{"formula": "Cl-terminated monoclinic HfO2(-111) (2.3 terminal and 6.9 bridging Cl nm⁻²)", "case": "bis(ethylbenzene)molybdenum adsorbed, 1.31 nm² of surface per supercell", "xc": "r2SCAN+rVV10", "remark": "an electron probably moves on adsorption; includes the strain of a crowded layer", "shortest distance from the molecule's H to the surface's Cl [Å]": 2.76, "net Bader charge of the adsorbed molecule [e]": 0.35}
{"formula": "clean Cu(111)", "case": "reaction [C2H3O2]* + Hf(OiPr)4 → OiPr* + [C2H3O2]Hf(OiPr)3* (Hf(OiPr)4 = tetraisopropoxohafnium) at a full inhibitor layer of acetic acid (bound by AcOH → C2H3O2* + ½ H2; 6.7 per nm²), less one molecule per cell,, 1.48 nm² of surface per supercell", "xc": "optB88-vdW//r2SCAN+rVV10", "remark": "not checked against measurements; an unconfirmed saddle", "transition-state energy (relative to the separated reactants) [eV]": -0.26, "activation barrier (from the adsorbed state) [eV]": 0.88}
{"formula": "amorphous SiO2 with 4.1 OH per nm²", "case": "tris(cyclopentadienyl)lanthanum adsorbed on a full inhibitor layer of (dimethylamino)trimethylsilane (bound by SiMe3(NMe2) + H* → SiC3H9* + C2H7N; 2.8 per nm²), 1.45 nm² cell", "xc": "transition-state theory on optB88-vdW//r2SCAN+rVV10", "remark": "not checked against measurements; one patch of a glass that a learned potential made; the slab has a lower form; with estimated vibrations", "Arrhenius activation energy of molecular desorption (250 °C) [eV]": 0.99, "log10 of the rate constant of molecular desorption in s⁻¹ (150 °C)": 5.8, "log10 of the rate constant of molecular desorption in s⁻¹ (250 °C)": 8.0, "log10 of the rate constant of molecular desorption in s⁻¹ (350 °C)": 9.6}
{"formula": "bare Ru(0001)", "case": "reaction C8H17S* → C8H16 + SH* at a full inhibitor layer of 1-octanethiol (bound by OctSH → C8H17S* + ½ H2; 5.7 per nm²), 1.57 nm² cell", "xc": "rev-vdW-DF2//r2SCAN+rVV10", "remark": "r2SCAN+rVV10 missed its lab check on layers' densities and losses", "activation barrier [eV]": 1.53, "reaction energy (to the adsorbed products) [eV]": 1.18, "reaction energy (to the separated products) [eV]": 2.28, "desorption energy of the gaseous product [eV]": 1.10}